| Crystal | Case | Method | Remark | Oxygen-17 quadrupolar coupling C_Q [MHz] |
|---|---|---|---|---|
| amorphous InGaZnO4 of low density (4.75 g/cm³) | O atom (bonded to 1 Ga and 3 Zn; 3.85 Å from the defect) at an O vacancy holding two H (charge +2; as one H on metal and a hydroxyl; the missing O was bonded to 2 In and 1 Ga; nearest metals Ga at 1.7 Å, In at 2.0 Å, In at 2.4 Å, Ga at 3.3 Å and Zn at 3.8 Å) | LAK on r2SCAN geometries | such values missed their lab check; a learned potential made the glass | -3.02 |